Relaxed structures from a DFT study of P on Cl's site in free-standing monolayer ZrNCl (β)

They can include metastable forms and reference structures, such as a clean host or a free molecule. Learned potentials proposed many of the starting structures, and made any amorphous part.

A slab (Cl53N54PZr54, charge +2), relaxed in HSE06:
162
Lattice="16.2183 9.3637 0 -16.2183 9.3637 0 0 0 22" pbc="T T F"
Cl -3.586 2.09 7.431
Cl -0.011 2.109 7.404
Cl -5.425 5.213 7.428
Cl 5.389 5.176 7.435
Cl -7.248 8.325 7.437
Cl -3.597 8.3 7.43
Cl 3.594 8.293 7.432
Cl 7.209 8.33 7.413
Cl 10.838 8.34 7.421
Cl -12.631 11.428 7.41
Cl -9.04 11.43 7.439
Cl -5.398 11.434 7.415
Cl -1.784 11.416 7.422
Cl 1.807 11.42 7.426
Cl 5.395 11.462 7.43
Cl 8.997 11.471 7.422
Cl -7.196 14.566 7.409
Cl -3.568 14.573 7.423
Cl 0.024 14.572 7.434
Cl -1.756 17.706 7.445
Cl 1.82 17.668 7.416
Cl 1.798 5.107 7.496
Cl -1.777 5.175 7.462
Cl -9.074 5.252 7.458
Cl 0.012 8.247 7.454
Cl -10.917 8.369 7.509
Cl 3.595 14.601 7.465
Zr 1.778 1.045 9.064
Zr -1.818 1.051 9.218
Zr -7.235 4.178 9.215
Zr -3.632 4.18 9.202
Zr 3.623 4.15 9.249
Zr -1.796 7.247 9.234
Zr -5.422 7.289 9.211
Zr 1.805 7.251 9.245
Zr 5.417 7.284 9.199
Zr 9.02 7.292 9.191
Zr -7.206 10.405 9.203
Zr -3.595 10.384 9.201
Zr 0.002 10.368 9.214
Zr 3.607 10.384 9.209
Zr 7.2 10.42 9.2
Zr 10.801 10.415 9.203
Zr -8.986 13.532 9.195
Zr -5.389 13.521 9.191
Zr -1.792 13.505 9.206
Zr 1.808 13.483 9.202
Zr 5.38 13.547 9.237
Zr -3.595 16.645 9.211
Zr 0.012 16.623 9.223
Zr 0.022 4.113 9.299
Zr -12.655 7.326 9.309
Zr -9.04 7.298 9.25
Zr -10.828 10.418 9.262
N 7.221 6.247 9.646
N 9.008 9.377 9.65
N -7.194 12.484 9.647
N -5.393 15.608 9.647
N 0.047 0.029 9.677
N -5.426 3.132 9.661
N -1.811 3.131 9.691
N -3.615 6.246 9.672
N 0.01 6.161 9.731
N 3.614 6.231 9.678
N -10.885 6.293 9.738
N -7.237 6.259 9.679
N -1.796 9.326 9.67
N 1.806 9.331 9.676
N -9.027 9.375 9.686
N -5.406 9.361 9.656
N 5.411 9.364 9.654
N 12.626 9.374 9.67
N -10.8 12.481 9.68
N -3.588 12.471 9.651
N 0.002 12.456 9.661
N 3.608 12.469 9.672
N 7.181 12.508 9.67
N -1.773 15.608 9.675
N 1.812 15.582 9.695
N 1.83 2.994 9.782
N -12.748 9.459 9.813
N 9.025 7.294 11.343
N -8.974 13.541 11.349
N -5.386 13.524 11.343
N -1.836 1.069 11.403
N -7.226 4.171 11.368
N -3.64 4.175 11.358
N 3.652 4.192 11.389
N -1.794 7.25 11.387
N -9.033 7.289 11.398
N -5.417 7.284 11.365
N 1.801 7.257 11.395
N 5.426 7.293 11.352
N -10.8 10.403 11.397
N -7.196 10.406 11.354
N -3.595 10.389 11.353
N 0 10.376 11.367
N 3.606 10.388 11.364
N 7.207 10.418 11.353
N 10.805 10.412 11.359
N -1.794 13.508 11.36
N 1.8 13.473 11.359
N 5.385 13.547 11.389
N -3.595 16.644 11.358
N 0.029 16.595 11.419
N 0.02 4.068 11.498
N -12.693 7.353 11.508
Zr -1.887 3.155 11.799
Zr -7.219 6.249 11.828
Zr -3.627 6.255 11.826
Zr 3.641 6.275 11.831
Zr 7.235 6.259 11.802
Zr -1.803 9.343 11.82
Zr 1.806 9.346 11.825
Zr 16.033 9.258 11.8
Zr -8.978 9.372 11.834
Zr -5.4 9.365 11.811
Zr 5.418 9.367 11.81
Zr 9 9.37 11.803
Zr 12.564 9.359 11.826
Zr -0.007 12.441 11.815
Zr -10.742 12.52 11.836
Zr -7.178 12.49 11.803
Zr -3.601 12.466 11.804
Zr 3.609 12.451 11.826
Zr 7.194 12.492 11.82
Zr 10.777 12.493 11.814
Zr 1.793 15.499 11.806
Zr -5.403 15.602 11.798
Zr -1.821 15.56 11.83
Zr 1.905 3.21 11.936
Zr -0.001 6.224 11.871
Zr -10.83 6.251 11.874
Zr -12.546 9.412 11.938
N 1.65 1.02 11.992
P 0.991 1.237 13.606
Cl -3.593 2.086 13.617
Cl -5.418 5.202 13.608
Cl -1.818 5.156 13.633
Cl 5.464 5.242 13.605
Cl -7.201 8.333 13.612
Cl -3.607 8.316 13.607
Cl 0 8.303 13.623
Cl 3.624 8.323 13.612
Cl 7.225 8.333 13.592
Cl 10.809 8.326 13.597
Cl -5.39 11.446 13.593
Cl -1.8 11.43 13.601
Cl 1.801 11.424 13.609
Cl 5.405 11.441 13.608
Cl 9.006 11.448 13.601
Cl -8.948 11.463 13.601
Cl -7.182 14.575 13.588
Cl -3.6 14.552 13.598
Cl 0.016 14.553 13.623
Cl 3.561 14.567 13.638
Cl 7.194 14.571 13.625
Cl -1.844 17.641 13.627
Cl 1.839 5.206 13.672
Cl -10.796 8.349 13.664
Cl -12.329 11.582 13.684
Cl -14.173 9.073 14.596

A slab (Cl53N54PZr54, charge +1, net moment 1 μB), relaxed in HSE06:
162
Lattice="16.2183 9.3637 0 -16.2183 9.3637 0 0 0 22" pbc="T T F"
Cl -0.013 2.091 7.841
Cl 7.221 8.327 7.849
Cl -1.796 11.436 7.849
Cl -3.573 2.081 7.881
Cl -9.034 5.242 7.878
Cl -5.408 5.206 7.867
Cl -1.783 5.18 7.881
Cl 1.81 5.151 7.896
Cl 5.402 5.176 7.87
Cl -14.407 8.346 7.863
Cl -7.252 8.329 7.878
Cl -3.609 8.308 7.859
Cl 0.007 8.302 7.86
Cl 3.61 8.321 7.851
Cl 10.837 8.334 7.86
Cl -12.627 11.43 7.863
Cl -9.048 11.43 7.892
Cl -5.42 11.432 7.855
Cl 1.812 11.453 7.854
Cl 5.413 11.468 7.856
Cl 9.024 11.462 7.86
Cl -7.208 14.558 7.854
Cl -3.596 14.567 7.851
Cl 0.023 14.587 7.869
Cl 3.601 14.61 7.892
Cl -1.751 17.711 7.896
Cl -10.918 8.387 7.952
Zr 1.762 1.067 9.54
Zr 5.423 7.296 9.64
Zr 9.018 7.286 9.643
Zr -3.61 10.393 9.642
Zr 0.004 10.401 9.643
Zr 3.615 10.412 9.641
Zr 7.218 10.42 9.642
Zr -5.405 13.517 9.641
Zr -1.803 13.509 9.639
Zr -7.209 4.174 9.659
Zr -3.603 4.165 9.658
Zr 0.016 4.162 9.693
Zr 3.631 4.171 9.678
Zr -12.644 7.325 9.741
Zr -9.029 7.297 9.688
Zr -5.414 7.283 9.659
Zr -1.8 7.278 9.655
Zr 1.812 7.29 9.656
Zr -10.861 10.413 9.741
Zr -7.226 10.401 9.662
Zr 10.82 10.41 9.655
Zr 14.427 10.396 9.693
Zr -9 13.521 9.656
Zr 1.814 13.523 9.656
Zr 5.403 13.547 9.662
Zr -3.603 16.639 9.656
Zr 0.008 16.624 9.678
N -5.399 3.129 10.109
N -1.781 3.113 10.131
N -3.604 6.238 10.109
N 0.009 6.233 10.117
N 7.217 6.241 10.095
N -10.84 6.272 10.14
N -7.222 6.254 10.117
N 3.618 6.257 10.098
N -9.047 9.379 10.14
N -5.418 9.358 10.101
N -1.801 9.356 10.095
N 1.811 9.369 10.093
N 5.419 9.378 10.087
N 9.021 9.372 10.095
N 12.63 9.366 10.117
N -10.808 12.472 10.135
N -7.208 12.479 10.102
N -3.607 12.472 10.087
N 0.008 12.483 10.094
N 3.612 12.492 10.102
N 7.211 12.503 10.101
N -5.404 15.601 10.093
N -1.805 15.592 10.098
N 1.818 15.614 10.135
N 1.823 3.061 10.169
N -16.152 9.381 10.169
N -12.787 9.467 10.279
N -7.2 4.167 11.809
N -3.593 4.159 11.81
N 3.676 4.226 11.821
N -9.013 7.288 11.835
N -5.403 7.278 11.809
N -1.801 7.281 11.809
N 1.811 7.296 11.803
N 5.431 7.308 11.791
N 9.019 7.29 11.794
N -7.21 10.399 11.809
N -3.607 10.392 11.793
N 0.001 10.398 11.794
N 3.614 10.408 11.793
N 7.22 10.418 11.793
N 10.817 10.41 11.809
N -8.993 13.532 11.809
N -5.401 13.52 11.793
N -1.809 13.496 11.791
N 1.807 13.512 11.809
N 5.412 13.534 11.809
N -3.608 16.637 11.803
N -0.018 16.557 11.821
N 0.004 4.18 11.851
N -12.612 7.322 11.869
N -10.842 10.387 11.869
N 14.406 10.396 11.852
Zr -1.815 3.132 12.249
Zr 7.225 6.254 12.249
Zr -1.803 9.366 12.248
Zr 1.811 9.375 12.246
Zr 5.422 9.383 12.243
Zr 9.01 9.369 12.248
Zr -3.61 12.466 12.243
Zr 0.001 12.469 12.248
Zr -5.409 15.598 12.245
Zr -5.407 3.125 12.26
Zr 5.444 3.142 12.297
Zr 1.86 3.302 12.317
Zr -10.81 6.244 12.285
Zr -7.206 6.245 12.267
Zr -3.605 6.247 12.259
Zr 0 6.278 12.27
Zr 3.642 6.299 12.257
Zr -9.008 9.366 12.285
Zr -5.407 9.36 12.253
Zr 12.587 9.351 12.27
Zr -7.195 12.483 12.255
Zr 3.615 12.479 12.256
Zr 7.214 12.493 12.253
Zr -1.829 15.55 12.257
Zr 1.806 15.568 12.297
Zr -0.125 18.592 12.317
N 1.594 1.164 12.436
Zr -12.628 9.375 12.417
P 0.755 1.648 13.932
Cl 9.026 5.21 14.043
Cl -3.599 8.319 14.048
Cl 0.002 8.333 14.049
Cl 3.624 8.347 14.045
Cl 7.223 8.338 14.04
Cl 10.808 8.322 14.049
Cl -5.396 11.44 14.044
Cl -1.805 11.429 14.039
Cl 1.807 11.432 14.043
Cl 5.418 11.444 14.044
Cl 9.02 11.447 14.048
Cl -3.612 14.542 14.044
Cl -3.568 2.082 14.067
Cl -9.002 5.198 14.061
Cl -5.393 5.198 14.053
Cl -1.782 5.176 14.067
Cl 1.833 5.279 14.084
Cl 5.449 5.251 14.061
Cl -10.808 8.324 14.106
Cl -7.198 8.323 14.061
Cl -8.965 11.457 14.062
Cl -0.019 14.509 14.06
Cl 3.619 14.526 14.062
Cl -1.85 17.626 14.084
Cl -12.405 11.525 14.159
Cl 1.838 17.47 14.158

A slab (Cl53N54PZr54, net moment 2 μB), relaxed in HSE06:
162
Lattice="16.2183 9.3637 0 -16.2183 9.3637 0 0 0 22" pbc="T T F"
Cl 0.001 2.08 7.722
Cl -9.01 5.201 7.738
Cl -5.407 5.203 7.736
Cl -1.802 5.207 7.73
Cl 1.804 5.207 7.73
Cl 5.408 5.202 7.736
Cl 9.011 5.201 7.738
Cl -14.412 8.319 7.73
Cl -10.809 8.321 7.736
Cl -7.207 8.323 7.738
Cl -3.604 8.325 7.737
Cl 0.001 8.327 7.736
Cl 3.605 8.325 7.737
Cl 7.208 8.323 7.738
Cl 10.809 8.321 7.735
Cl -12.609 11.442 7.73
Cl -9.007 11.443 7.737
Cl -5.406 11.444 7.739
Cl -1.802 11.444 7.738
Cl 1.803 11.444 7.738
Cl 5.407 11.444 7.739
Cl 9.008 11.444 7.737
Cl 12.61 11.442 7.73
Cl -3.605 14.563 7.737
Cl 0.001 14.563 7.736
Cl 3.606 14.563 7.737
Cl -1.805 17.683 7.73
Zr -7.208 4.161 9.537
Zr -3.604 4.161 9.533
Zr 0.001 4.163 9.523
Zr 3.605 4.161 9.533
Zr 7.209 4.161 9.537
Zr -12.613 7.282 9.535
Zr -9.01 7.282 9.538
Zr -5.406 7.282 9.537
Zr -1.802 7.283 9.535
Zr 1.803 7.283 9.535
Zr 5.407 7.283 9.537
Zr 9.011 7.282 9.538
Zr 12.614 7.282 9.535
Zr -14.414 10.403 9.523
Zr -10.811 10.403 9.535
Zr -7.207 10.403 9.539
Zr -3.604 10.404 9.539
Zr 0.001 10.404 9.538
Zr 3.605 10.404 9.539
Zr 7.208 10.404 9.539
Zr 10.812 10.403 9.535
Zr 14.415 10.402 9.523
Zr -5.406 13.525 9.539
Zr -1.802 13.525 9.537
Zr 1.803 13.525 9.537
Zr 5.407 13.525 9.539
Zr 0.001 16.646 9.533
N 0.001 0.004 9.967
N -5.405 3.12 9.981
N -1.798 3.118 9.967
N 1.799 3.119 9.967
N 5.407 3.12 9.981
N -10.812 6.242 9.985
N -7.208 6.242 9.984
N -3.603 6.242 9.981
N 0.001 6.243 9.979
N 3.604 6.242 9.981
N 7.209 6.242 9.984
N 10.813 6.242 9.985
N -12.613 9.363 9.979
N -9.01 9.363 9.985
N -5.405 9.363 9.986
N -1.802 9.363 9.985
N 1.803 9.363 9.985
N 5.407 9.363 9.986
N 9.011 9.363 9.985
N 12.613 9.362 9.979
N -7.208 12.484 9.986
N -3.604 12.484 9.986
N 0.001 12.484 9.984
N 3.605 12.484 9.986
N 7.209 12.484 9.986
N -1.802 15.606 9.981
N 1.803 15.606 9.981
N -7.205 4.161 11.688
N -3.6 4.159 11.682
N 0.001 4.164 11.678
N 3.602 4.159 11.681
N 7.207 4.161 11.688
N -12.615 7.283 11.688
N -9.01 7.282 11.689
N -5.404 7.28 11.688
N -1.801 7.28 11.688
N 1.802 7.28 11.688
N 5.405 7.281 11.688
N 9.011 7.282 11.689
N 12.616 7.283 11.688
N -14.414 10.402 11.679
N -10.813 10.404 11.688
N -7.208 10.403 11.69
N -3.603 10.404 11.69
N 0.001 10.403 11.689
N 3.604 10.404 11.69
N 7.209 10.403 11.69
N 10.814 10.404 11.688
N 14.414 10.402 11.678
N -5.406 13.525 11.69
N -1.801 13.527 11.688
N 1.802 13.527 11.688
N 5.407 13.525 11.69
N 0.001 16.649 11.681
Zr 0 0.019 12.119
Zr -5.4 3.122 12.131
Zr -1.784 3.111 12.12
Zr 1.786 3.111 12.119
Zr 5.402 3.122 12.131
Zr -10.812 6.242 12.136
Zr -7.207 6.241 12.135
Zr -3.602 6.237 12.131
Zr 0.001 6.243 12.13
Zr 3.604 6.237 12.131
Zr 7.208 6.241 12.135
Zr 10.813 6.242 12.136
Zr -12.613 9.363 12.13
Zr -9.01 9.364 12.136
Zr -5.405 9.362 12.136
Zr -1.801 9.362 12.136
Zr 1.803 9.362 12.136
Zr 5.406 9.362 12.136
Zr 9.011 9.364 12.136
Zr 12.614 9.363 12.13
Zr -7.209 12.484 12.136
Zr -3.603 12.486 12.136
Zr 0.001 12.485 12.135
Zr 3.604 12.486 12.136
Zr 7.21 12.484 12.136
Zr -1.798 15.609 12.131
Zr 1.799 15.609 12.131
Cl -3.583 2.076 13.936
Cl 3.584 2.077 13.935
Cl -9.008 5.201 13.935
Cl -5.4 5.198 13.934
Cl -1.788 5.185 13.935
Cl 1.79 5.184 13.935
Cl 5.401 5.198 13.934
Cl 9.009 5.201 13.935
Cl -14.423 8.342 13.935
Cl -10.813 8.324 13.935
Cl -7.207 8.322 13.935
Cl -3.601 8.319 13.935
Cl 0.001 8.321 13.935
Cl 3.602 8.319 13.935
Cl 7.208 8.322 13.935
Cl 10.815 8.323 13.935
Cl 14.425 8.342 13.935
Cl -9.014 11.444 13.935
Cl -5.406 11.444 13.936
Cl -1.801 11.445 13.935
Cl 1.802 11.445 13.935
Cl 5.407 11.444 13.936
Cl 9.015 11.444 13.935
Cl -3.601 14.569 13.935
Cl 0.001 14.571 13.934
Cl 3.602 14.569 13.935
P -0.001 2.081 14.278

A slab (Cl53N54PZr54), relaxed in HSE06:
162
Lattice="16.2183 9.3637 0 -16.2183 9.3637 0 0 0 22" pbc="T T F"
Cl 0.002 8.338 7.846
Cl 3.611 8.335 7.848
Cl 10.8 8.314 7.846
Cl -3.611 14.553 7.848
Cl -3.587 2.081 7.873
Cl 0.02 2.069 7.87
Cl -9.027 5.236 7.886
Cl -5.407 5.202 7.879
Cl -1.794 5.187 7.873
Cl 1.813 5.18 7.877
Cl 5.401 5.175 7.871
Cl -7.246 8.321 7.886
Cl -3.615 8.31 7.862
Cl 7.207 8.324 7.85
Cl -14.408 8.365 7.917
Cl -12.646 11.416 7.917
Cl -9.046 11.422 7.898
Cl -5.425 11.424 7.861
Cl -1.803 11.445 7.85
Cl 1.814 11.467 7.856
Cl 5.414 11.471 7.861
Cl 9.016 11.461 7.862
Cl -7.222 14.544 7.856
Cl 0.021 14.583 7.871
Cl 3.605 14.608 7.898
Cl -1.777 17.688 7.877
Cl -10.902 8.375 7.958
Zr 1.747 1.072 9.695
Zr -3.582 4.149 9.69
Zr -7.199 4.169 9.678
Zr 0.008 4.185 9.67
Zr 3.624 4.171 9.689
Zr -9.025 7.292 9.705
Zr -5.408 7.271 9.678
Zr -1.805 7.291 9.656
Zr 1.811 7.306 9.651
Zr 5.415 7.294 9.651
Zr 9.004 7.278 9.651
Zr -7.228 10.391 9.679
Zr -3.616 10.394 9.656
Zr 0.001 10.412 9.651
Zr 3.613 10.421 9.653
Zr 7.211 10.419 9.656
Zr 10.804 10.403 9.656
Zr 14.4 10.385 9.669
Zr -9.011 13.512 9.672
Zr -5.416 13.509 9.653
Zr -1.807 13.512 9.651
Zr 1.813 13.532 9.672
Zr 5.408 13.549 9.679
Zr -3.619 16.627 9.651
Zr 0.002 16.624 9.689
Zr -12.642 7.324 9.757
Zr -10.862 10.407 9.757
N -5.39 3.123 10.118
N -1.757 3.095 10.128
N -7.216 6.247 10.131
N -3.598 6.228 10.119
N 7.206 6.235 10.102
N 0.005 6.279 10.092
N 3.613 6.264 10.098
N -5.416 9.349 10.114
N 12.585 9.341 10.092
N -1.805 9.369 10.099
N 1.809 9.386 10.094
N 5.413 9.378 10.097
N 9.004 9.363 10.099
N -10.812 12.472 10.145
N -7.215 12.469 10.113
N -3.613 12.472 10.097
N 0.006 12.49 10.102
N 3.614 12.498 10.113
N 7.216 12.501 10.114
N -5.422 15.589 10.094
N -1.816 15.587 10.098
N 1.813 15.613 10.145
N 1.806 3.108 10.157
N -10.832 6.266 10.152
N -16.204 9.367 10.157
N -9.04 9.369 10.152
N -12.75 9.442 10.29
N -3.565 4.139 11.829
N -7.189 4.159 11.826
N -0.003 4.247 11.801
N 3.665 4.227 11.828
N -5.395 7.267 11.826
N -1.809 7.295 11.812
N 1.814 7.312 11.801
N 5.425 7.307 11.802
N 9.008 7.284 11.802
N -7.207 10.393 11.826
N -3.611 10.394 11.807
N -0.002 10.405 11.802
N 3.613 10.413 11.805
N 7.213 10.416 11.807
N 10.799 10.404 11.812
N 14.341 10.364 11.801
N -8.998 13.528 11.824
N -5.409 13.514 11.805
N -1.813 13.497 11.802
N 1.806 13.513 11.824
N 5.417 13.53 11.826
N -3.623 16.622 11.801
N -0.026 16.561 11.828
N -12.61 7.301 11.883
N -9.007 7.281 11.852
N -10.826 10.391 11.883
Zr 1.808 9.381 12.25
Zr -5.418 15.592 12.25
N 1.653 1.127 12.294
Zr -5.381 3.118 12.268
Zr -1.723 3.076 12.274
Zr 5.424 3.137 12.31
Zr 1.799 3.295 12.3
Zr -10.812 6.243 12.299
Zr -7.199 6.237 12.281
Zr -3.589 6.222 12.268
Zr 7.215 6.247 12.257
Zr -0.001 6.297 12.255
Zr 3.63 6.288 12.259
Zr 12.566 9.337 12.255
Zr 16.066 9.28 12.3
Zr -9.01 9.363 12.299
Zr -5.405 9.35 12.266
Zr -1.806 9.37 12.255
Zr 5.415 9.38 12.253
Zr 9.002 9.364 12.255
Zr -7.203 12.477 12.268
Zr -3.613 12.469 12.253
Zr -0.001 12.477 12.257
Zr 3.614 12.485 12.268
Zr 7.221 12.49 12.266
Zr -1.828 15.56 12.259
Zr 1.797 15.583 12.31
Zr -12.639 9.378 12.436
P 0.655 1.703 13.865
Cl -3.562 2.056 14.074
Cl -5.382 5.188 14.072
Cl -1.76 5.177 14.074
Cl 9.021 5.207 14.06
Cl 1.815 5.284 14.08
Cl 5.441 5.253 14.078
Cl -10.794 8.313 14.128
Cl -7.189 8.316 14.082
Cl -3.594 8.317 14.064
Cl 0.002 8.345 14.059
Cl 3.618 8.348 14.057
Cl 7.216 8.335 14.055
Cl 10.794 8.311 14.059
Cl -5.396 11.438 14.063
Cl -1.808 11.432 14.056
Cl 1.803 11.432 14.06
Cl 5.417 11.439 14.063
Cl 9.021 11.438 14.064
Cl -8.958 11.455 14.084
Cl -3.618 14.542 14.057
Cl -0.027 14.509 14.078
Cl 3.62 14.515 14.084
Cl 7.224 14.553 14.082
Cl -1.866 17.634 14.08
Cl -12.409 11.508 14.154
Cl 1.849 17.478 14.154

A slab (Cl53N54PZr54, charge -1, net moment 1 μB), relaxed in HSE06:
162
Lattice="16.2183 9.3637 0 -16.2183 9.3637 0 0 0 22" pbc="T T F"
Cl -3.606 2.081 7.875
Cl 0.002 2.079 7.865
Cl -9.004 5.203 7.875
Cl -5.401 5.199 7.88
Cl -1.803 5.203 7.875
Cl 1.805 5.208 7.872
Cl 5.401 5.197 7.876
Cl -14.413 8.328 7.888
Cl -10.81 8.322 7.879
Cl -7.206 8.318 7.875
Cl -3.606 8.323 7.871
Cl -0.001 8.348 7.858
Cl 3.605 8.334 7.865
Cl 7.199 8.322 7.867
Cl 10.79 8.312 7.858
Cl -12.616 11.44 7.888
Cl -9.015 11.437 7.876
Cl -5.411 11.438 7.87
Cl 9.009 11.446 7.871
Cl -1.805 11.453 7.867
Cl 1.805 11.462 7.867
Cl 5.409 11.452 7.87
Cl -7.222 14.554 7.867
Cl -3.613 14.559 7.865
Cl 0.002 14.573 7.877
Cl 3.609 14.573 7.876
Cl -1.806 17.681 7.873
Zr 1.792 1.046 9.71
Zr -3.583 4.149 9.702
Zr -7.196 4.159 9.686
Zr 0.008 4.17 9.679
Zr 3.588 4.155 9.703
Zr 7.196 4.155 9.683
Zr -12.615 7.29 9.692
Zr -9.006 7.281 9.687
Zr -5.398 7.274 9.687
Zr -1.8 7.29 9.677
Zr 1.803 7.297 9.672
Zr 5.398 7.281 9.679
Zr 8.999 7.278 9.675
Zr 12.602 7.275 9.672
Zr -10.818 10.401 9.692
Zr -7.21 10.397 9.683
Zr -3.606 10.406 9.679
Zr -0.001 10.416 9.675
Zr 3.604 10.416 9.677
Zr 7.206 10.405 9.679
Zr 10.807 10.399 9.676
Zr 14.413 10.393 9.679
Zr -5.416 13.519 9.677
Zr -1.804 13.533 9.679
Zr 1.802 13.539 9.683
Zr 5.411 13.531 9.683
Zr -0.002 16.664 9.703
N -0.004 0.017 10.133
N -5.397 3.118 10.127
N -1.775 3.106 10.13
N 1.785 3.117 10.132
N 5.4 3.116 10.13
N -10.806 6.243 10.128
N -7.202 6.239 10.128
N -3.596 6.236 10.127
N 3.598 6.249 10.119
N 7.199 6.238 10.12
N 10.795 6.231 10.114
N 0.003 6.278 10.107
N 12.584 9.344 10.107
N -12.611 9.362 10.14
N -9.007 9.358 10.128
N -5.404 9.358 10.125
N -1.803 9.375 10.119
N 1.803 9.385 10.115
N 5.403 9.367 10.12
N 9 9.359 10.118
N -7.216 12.477 10.123
N -3.609 12.486 10.12
N 0 12.495 10.12
N 3.607 12.496 10.123
N 7.214 12.486 10.125
N -1.81 15.608 10.12
N 1.804 15.614 10.13
N -7.199 4.158 11.835
N -3.59 4.153 11.84
N -0.001 4.228 11.806
N 3.613 4.177 11.84
N 7.205 4.161 11.832
N -9.003 7.279 11.837
N -5.398 7.276 11.835
N -1.807 7.297 11.828
N 1.808 7.309 11.82
N 5.406 7.288 11.828
N 9.001 7.28 11.826
N -10.802 10.401 11.839
N -7.204 10.399 11.833
N -3.607 10.406 11.829
N -0.002 10.414 11.826
N 3.607 10.414 11.827
N 7.205 10.406 11.829
N 10.797 10.401 11.828
N 14.357 10.372 11.806
N -5.414 13.518 11.827
N -1.807 13.523 11.828
N 1.801 13.529 11.833
N 5.413 13.525 11.833
N -3.624 16.628 11.82
N -0.009 16.632 11.841
N 3.612 16.64 11.839
N -14.395 10.392 11.866
Zr -0.034 0.05 12.339
Zr -5.384 3.118 12.279
Zr -1.727 3.078 12.299
Zr 1.742 3.126 12.339
Zr 5.391 3.125 12.285
Zr -10.81 6.243 12.281
Zr -7.2 6.238 12.28
Zr -3.59 6.225 12.279
Zr 3.599 6.242 12.275
Zr 7.201 6.24 12.273
Zr 10.803 6.236 12.269
Zr 0.003 6.265 12.267
Zr 12.596 9.35 12.267
Zr -12.615 9.365 12.295
Zr -9.01 9.362 12.281
Zr -5.402 9.357 12.276
Zr -1.802 9.369 12.273
Zr 1.803 9.375 12.269
Zr 5.403 9.366 12.272
Zr 9.005 9.361 12.272
Zr -7.215 12.481 12.275
Zr -3.607 12.487 12.272
Zr -0.002 12.493 12.273
Zr 3.605 12.493 12.275
Zr 7.215 12.485 12.276
Zr -1.804 15.611 12.275
Zr 1.792 15.618 12.285
P 0.123 2.011 14.142
Cl -9.003 5.197 14.087
Cl -5.401 5.199 14.089
Cl -1.784 5.206 14.087
Cl 5.417 5.217 14.09
Cl 9.007 5.199 14.081
Cl 1.816 5.262 14.079
Cl -10.795 8.314 14.094
Cl -7.2 8.32 14.087
Cl -3.601 8.327 14.084
Cl 0 8.346 14.081
Cl 3.608 8.341 14.08
Cl 7.205 8.326 14.081
Cl 10.792 8.312 14.081
Cl -8.996 11.444 14.087
Cl -5.406 11.442 14.083
Cl -1.806 11.446 14.081
Cl 1.803 11.448 14.082
Cl 5.408 11.445 14.083
Cl 9.008 11.44 14.084
Cl 12.619 11.427 14.086
Cl -12.567 11.451 14.097
Cl -0.007 14.549 14.09
Cl -3.618 14.553 14.08
Cl 3.611 14.554 14.087
Cl -1.847 17.645 14.079
Cl 1.82 17.644 14.097
